Computed values

DFT-HSE06 gives a N_{C}-O_{C} pair in cubic diamond (carbon) (charge 0, spin 1/2, about Cs symmetry, nucleus: C with 4 C at 1.53 to 1.55 Å, 2.33 Å from the atom with the most spin, mean of 2 alike) a ¹³C Fermi contact term a of 46.1 MHz, a b(¹³C) (where A∥ = a + 2b) of 4.31 MHz, a net spin within the atom's Voronoi cell of 0.039 electrons, a Ns↑ − Ns↓ in the atom's PAW sphere of 0.007 electrons and a p-orbital spin population in the atom's PAW sphere of 0.020 electrons. a mean-field microkinetic model on RPBE//rev-vdW-DF2 (worse than guessing on published processes) predicts that NiSi-on-NiSi(111) thermal ALD (Ni/Si-terminated surface) with Ni(EtCp)2 and SiH3N(CH3)2 dosed in that order (doses: 10 Pa for 2 s then 100 Pa for 10 s, with 5 s purges) (remark: this model missed its lab check; growth from the precursor alone may be false; the model has no sink for the precursor's carbon, so any that stays limits growth; no growth of NiSi, with solid C favoured; that may be false, as this functional puts deposition too far uphill) has a net areal density of Ni atoms added per cycle at 200 °C of 0.00 atoms/nm² and a net areal density of Si atoms added per cycle at 200 °C of 0.00 atoms/nm².